Task: estimate the SevenNet-l3i5 (machine-learned potential) result for W3NbGe2Si6 (C2/m).
Answer: average volume per atom 14.4 Å3/atom

Q: What does PET-MAD-S 1.6 (machine-learned potential) give for tetragonal Ba₂Sb (I4/mmm, no. 139)?
A: The average volume per atom is 42.8 Å3/atom.